Simulation summary

## ZrTiTa2N4 (Pmm2), Mo substituting for Ti, 1 in 4
PET-MAD-S 1.6 (machine-learned potential) results
substitution energy: 3.2 eV